monoclinic Hf5Nb3In4 (Cm, no. 8); r2SCAN meta-GGA; D_calc: 10.94 g/cm^3; mean nearest-neighbour distance: 2.978 angstrom; lattice parameter along the a axis: 7.881 angstrom; b: 8.996 angstrom; length of lattice vector c: 7.250 angstrom; cell angle beta (conventional cell): 105.7 deg
tetragonal Hf2PtPb (P4/mmm, no. 123); r2SCAN meta-GGA; D_calc: 15.80 g/cm^3; mean nearest-neighbour distance: 3.036 angstrom; average distance between Hf and its 12 nearest neighbours: 3.044 angstrom; average distance between Pt and its 12 nearest neighbours: 3.044 angstrom